Computed values

r2SCAN+rVV10 run on single pseudomorphic atomic layer of Al on Ru(0001) (remark: the added element's arrangement is assumed) finished: d-band centroid of outermost-layer Ru measured from the Fermi level = -1.91 eV
DFT (PBEsol) run on single pseudomorphic atomic layer of Ru on Rh(111) (remark: the added element's arrangement is assumed) finished: d-band centroid of outermost-layer Ru measured from the Fermi level = -1.47 eV